DFT results

According to r2SCAN, carbon substituting for oxygen paired with a potassium interstitial (C_O–K_i) in α-quartz silica [P3221, trigonal] (net spin 1 μB at charge 0 and 0 μB at charge -1) (remark: such energies were too low in their lab check) has a vertical emission energy for radiative electron capture at charge state 0 of 2.07 eV, an optical ionization energy (vertical) for electron detrapping from charge -1 of 4.36 eV, a vertical emission energy for radiative capture of a hole by the defect in charge state -1 of 2.25 eV and an E_abs for hole photoemission to the valence band from q = 0 (vertical) of 4.54 eV.